Computed values

Compound; Symmetry; System; Theory; Remark; Result
a Si dangling bond (backed by three O) near the interface of SiO2 on Si(001) (model 3); -; 3.6 Å into the amorphous SiO2 from interface 2, total charge 0, reaction: Si• + HF → Si-F + H; r²SCAN; "one path at one site in one model; the released atom ends up bonded, not free; not checked against measurements"; "energy of the initial state relative to the neutral dangling bond alone and HF in the gas -0.46 eV; energy of the transition state relative to the neutral dangling bond alone and HF in the gas 0.55 eV; reaction energy from separated reactants to separated products -1.05 eV"
MoSi2; -; step edge parallel to [1-10] between (110) terraces, C11b structure, unreconstructed, one layer high, from the vicinal (1 1 -1) surface with terraces 7.8 Å wide, third lowest-energy edge termination in PBEsol at midway chemical potentials, whose least coordinated atom is Mo with 5 neighbours, with 1 fewer Si atom per period than the crystal and its terraces would have; PBEsol; such dipoles came out smaller than the few measured ones; step dipole moment per period (positive if it lowers the work function) 0.521 D
substitutional Ag at the Co site 0.9 Å below the Co/Si-terminated CoSi(100) surface; -; Ag displaced from the lattice site after relaxation; RPBE on rescaled rev-vdW-DF2 geometries; the same calculation in rev-vdW-DF2 missed its lab check on pure metals; segregation energy (from the like site 4.3 Å deep, negative if this site is favored) -1.72 eV
amorphous SiO2 with 4.1 OH per nm²; -; "reaction [C2H3O2]* + MoOCl4 → Cl* + [C2H3O2]MoOCl3 at a full inhibitor layer of acetic acid (bound by AcOH + OH* → C2H3O2* + H2O; 3.4 per nm²), less one molecule per cell,, 1.45 nm² cell, gas at 10 Pa"; transition-state theory on rev-vdW-DF2//r2SCAN+rVV10; "not checked against measurements; from a constrained structure, not a true saddle; one patch of a glass that a learned potential made; the slab has a lower form; with estimated vibrations"; log10 of the rate constant of the reaction from the adsorbed state in s⁻¹ (400 °C) -1.2
single adsorbed molybdenum atom on a pseudomorphic molybdenum double layer supported on Ta(110); -; -; RPBE; "not checked against measurements; the added element's arrangement is assumed"; hopping diffusion barrier in the easiest direction 0.579 eV
gas-phase DEA reaction TaCl5(CO) + e⁻ → TaCl4(CO)⁻ + Cl; -; -; B2GP-PLYP-D3(BJ)//ωB97X-D3(BJ); not checked against measurements; thermochemical threshold energy at 0 K 0.89 eV
polar orthorhombic ZrO2 (space group Pca2_1) with 6.25% of the cations replaced by La and 6.25% by Ta; -; stress-free cell, one SQS of composition Zr28La2Ta2O64, uniform +P to -P reversal, polar ↔ spacer layers; r²SCAN; not checked against measurements; "switching barrier 26.7 meV per formula unit; energy of the reversed state relative to the start, with the dopants left in place -3.5 meV per formula unit; spontaneous polarization (half the charge switched along c) 49.6 μC/cm²"
otherwise clean Si(001)-2×1, with its top layer of Ge; -; "reaction BH2* → BH* + H* (decomposition of an adsorbed fragment; the group's H moves to a surface Ge atom that is three or more bonds from its site, and its B atom bonds to a surface Ge atom that is bonded to its site) at the two atoms of one dimer (Ge-BH2 and Ge-H), 2.36 nm² cell"; transition-state theory on HSE06-D3(BJ)//r2SCAN+rVV10; "r2SCAN+rVV10 missed its lab check on barriers; the surface rearranged as it relaxed"; "log10 of the rate constant of crossing the barrier in s⁻¹ (400 °C) 0.5; log10 of the rate constant of crossing the barrier in s⁻¹ (600 °C) 3.4; log10 of the rate constant of crossing the barrier in s⁻¹ (800 °C) 5.2; log10 of the rate constant of crossing the barrier in s⁻¹ (1000 °C) 6.4"
amorphous HfO2 with 6.7 OH per nm²; -; "reaction [C5H7O2]* + Hf(NMe2)4 → NMe2* + [C5H7O2]Hf(NMe2)3* (Hf(NMe2)4 = tetrakis(dimethylamido)hafnium) at a full inhibitor layer of acetylacetone (enol) (bound by Hacac + OH* → C5H7O2* + H2O; 3.3 per nm²), 1.19 nm² cell"; HSE06-D3(BJ)//r2SCAN+rVV10; "not checked against measurements; from a constrained structure, not a true saddle; one patch of a glass that a learned potential made"; "transition-state energy (relative to the separated reactants) 1.44 eV; activation barrier (from the adsorbed state) 2.25 eV"
hexagonal CdS; -; As(i) center; HSE06; this charge state isn't settled; "distance from the As atom to its nearest neighbour, S (charge +3) 2.31 Å; distance from the As atom to its nearest neighbour, S (charge +1) 2.28 Å; distance from the As atom to its nearest neighbour, S (charge 0) 2.24 Å; distance from the As atom to its nearest neighbour, S (charge -1) 2.28 Å"
4H-SiC; P63mc; Re on C's site, on the 2a site with 4 Si neighbours at a mean 1.89 Å; DD-RSH-CAM; a further charge may be stable; "highest stable charge 3 e; lowest stable charge -1 e"
a free-standing (110) film of 6 cation layers cut from tetragonal (P42/nmc) ZrO2; -; indexed on a 3.6 × 3.6 × 5.2 Å cell, with 1 H2O taken up on each face per 26 Å² cell; PBEsol on r2SCAN+rVV10 geometries; "the same calculation in r2SCAN+rVV10 missed its lab check; it may have no barrier to the lower form; only metastable"; "surface energy (mean of both faces, relative to the crystal and free H2O at 0 K) 0.73 J/m2; energy change from the bare film (per H2O taken up, negative if favorable) -1.808 eV"
the gas-phase dissociative electron attachment e⁻ + TiF(OH)3 → TiF(OH)2 + OH⁻; -; -; B2GP-PLYP-D3(BJ)//ωB97X-D3(BJ); not checked against measurements; thermochemical threshold energy at 0 K 2.80 eV
Si; -; (C(i) + O(i)) complex, overall spin moment 1 μB when the defect charge is +1, 0 μB when it is 0; HSE06; -; "transition level above valence band (+1/0) 0.38 eV; transition level below conduction band (+1/0) 0.76 eV"
a-InZnO (In:Zn = 1:5); -; "Zn atom (bonded to 4 O; 3.15 Å from the defect) at an O vacancy (charge 0; the missing O was bonded to 3 In; nearest metals In at 1.8 Å, In at 1.9 Å, In at 2.3 Å, Zn at 3.1 Å and Zn at 3.2 Å)"; HSE06 on r2SCAN geometries; "such values missed their lab check; a learned potential made the glass"; quadrupole coupling C_Q of ⁶⁷Zn -26.4 MHz
equilibrium C7H4NO4⁻(aq) ⇌ C7H3NO4²⁻(aq) + H⁺(aq); -; ligand, in any protonation state: dipicolinate; PBE0-D3(BJ)/SMD//B3LYP-D4 with 12 explicit outer waters; "the method's mean absolute error on like measurements is 1.6 log units; a structure keeps a stray imaginary mode"; pKa at 25 °C 5.0